When NiRu4Y5 (space group P4/mmm) is calculated with OFR2, the density of states within about 0.2 eV of the Fermi level is 0.567 states/eV per atom.
We ran HSE on Bi at the Pt position (site 3 of 3) in tetragonal AlPt3 (space group P4/mbm) (1/24 substitution) and found that its density of states within about 0.4 eV of the Fermi level is 0.325 states/eV per atom.
We ran GGA-PBEsol on PtNiZn3 (space group C2/c) and found that its bulk modulus is 166 GPa.
We ran r²SCAN on neutral antisite Y on the In sublattice (site 3 of 3) in In3Sc3Y2N8 (space group P-4m2) (32-atom cell, chemical potentials of the pure elements) and found that its defect formation energy is -4.2 eV.
We ran r²SCAN on neutral antisite Sr on the La sublattice in Sn3La4Sr2O2 (space group I4/mmm) (33 atoms per supercell) and found that its mean outward shift of the defect site's first shell of neighbours is 0.095 Å and its largest shift of a host atom is 0.096 Å.
We ran LDA on a neutral Pd vacancy in Cu6Pd (space group R-3m) (Cu-rich limit, 28-atom supercell) (remark: doubtful: it includes the strain energy of another functional's geometry) and found that its defect formation energy is 1.7 eV.
When S at the Se position (4-fold site) in NaSe2 (space group I-42d) (1/32 substitution) is calculated with r²SCAN, the substitution energy is 0.0 eV.
When the (110) surface of Y3Pd2Al (space group P4/mmm) (4.9 Å film) is calculated with r²SCAN, the work function is 3.0 eV.